1. Zr4IrBi2 in I4/mcm, #140, 193Ir Mössbauer spectrum: DFT (r2SCAN) Ir IS vs. Ir metal 2.06 mm/s
2. La3Mg3Ir2Pt in P-62m, #189, 193Ir Mössbauer spectrum: DFT (r2SCAN) Ir IS vs. Ir metal 2.35 mm/s